DFT results

1. the reactant complex of the gas-phase protolysis SiF(CH3)2(N(CH3)2) + HF → SiF2(CH3)(N(CH3)2) + CH4, singlet: ωB97M-V//ωB97X-D3(BJ) (remark: not checked against measurements) enthalpy minus the summed enthalpies of the isolated reactants, all at 298 K -42.7 kJ/mol
2. low-cristobalite SiO2 (101) facet terminated by single silanols at 4.9/nm², Cl atom (in Cl2H2O2V; bonded to V; accepting an H bond from O) of the adsorbed product of the step O-VOCl2* + H2O → O-VCl2(OH)2* (earlier: VOCl3 binds at O-H and loses Cl as HCl), 0.61 nm⁻² coverage: r²SCAN on r²SCAN+rVV10 geometries (remark: the product may have lower forms) Q_Bader of Cl (ground state) -0.59 e, final-state Bader charge of Cl, including the core-hole charge 0.07 e, screening electrons gained by the adsorbate with the core hole (Bader count, which overstates charge transfer) 0.23
3. reaction Ni(EtCp)2* → Ni(EtCp)* + (EtCp)* on Al/Ni-terminated NiAl(110) precovered with 2.4 (EtCp) per nm², supercell area of 1.64 nm²: optB88-vdW//rev-vdW-DF2 (remark: the same calculation in rev-vdW-DF2 missed its lab check on clean surfaces' barriers; the layer rearranges into a higher form than its reference, and a lower one may exist; the search may have missed a lower arrangement of the layer; DFT didn't follow the whole path; the saddle is mainly another motion than the bond's breaking; the clean surface's value is doubtful) transition-state energy relative to that on the clean surface, both referenced to the gas phase 1.58 eV
4. amorphous indium zinc oxide with an atomic In:Zn ratio of 1:5, H atom (of a hydroxyl; nearest O at 0.976 and 2.27 Å; its O has Zn at 2.01 Å (which has 4 O), Zn at 2.14 Å (4 O), In at 2.49 Å (6 O)) at interstitial H (charge +1; as a hydroxyl; nearest metals Zn at 2.4 Å, Zn at 2.4 Å, Zn at 2.6 Å, Zn at 2.6 Å and In at 2.7 Å): r2SCAN (remark: such values missed their lab check, which had only other elements; a learned potential made the glass) ²H quadrupole coupling constant C_Q 0.272 MHz, η (EFG) 0.02
5. bare Pnma-NiSi(010) (shortest cell edge along b), C atom (bonded to O and Ni) of intact adsorbed Ni(CO)4, 0.89 nm⁻² coverage: r²SCAN on r²SCAN+rVV10 geometries (remark: the thin slab distorts; the surface is metastable, as it has a lower form; partly dissociated, with a bond stretched by over 18%; at best metastable, as a reacted form is lower) Q_Bader of C (ground state) 1.06 e, final-state Bader charge of C, including the core-hole charge 0.36 e, screening electrons gained by the adsorbate with the core hole (Bader count, which overstates charge transfer) 1.02
6. S diffusion along the coincidence interface of Cu(111) with O-terminated α-quartz SiO2(0001), matched at 4:1 surface cells, rotated by 0°, SiO2 strained by 2.8% and 2.8%: PBEsol (remark: the same calculation in r2SCAN missed its lab check; an idealized interface) relative stability of substitutional S (energy above the lowest-energy S state there) 0.12 eV, ΔE(S_Cu–V_Cu) vs. the lowest-energy S configuration there 0.00 eV, relative energy of the S interstitial or interstitialcy, referenced to the most stable S state there 0.61 eV
7. fluorinated monoclinic ZrO2(-111), with 18.0 F per nm², reaction Zr(acac)3* + F* → Zr vacancy + ZrF(acac)3(g) at a top Zr atom (originally bonded to 6 F; already out on the surface, 6.4 Å from its lattice site), in a rebuilt form of the surface, 1.33 nm² cell: RPBE//r²SCAN+rVV10 (remark: not checked against measurements; crowded by its periodic images; the surface has many rebuilt forms, and lower ones may exist; the surface is metastable, as it has a lower form) desorption energy (E_des) of the etch product 0.23 eV
8. rearranged form of amorphous HfO2 with F, then modified (added HF: 1.7 per nm²), recoil ejection of H2O from the surface, kick along the outward normal to the group H2O as a whole, which has 1 O-Hf bond to the surface and whose O lies 0.58 Å below the highest atom, 1.19 nm² cell at 0 K: r2SCAN (remark: a learned potential made the glass) d(O–Hf) for the bond to the surface before the kick 2.24 Å, mean r(O-H) in the group before the kick 0.98 Å, total Bader charge of the group before recoil 0.08 e, initial Bader charge of the O recoil atom -1.34 e, mean Bader charge ⟨q_Hf⟩ of its bonding partners before the recoil 2.76 e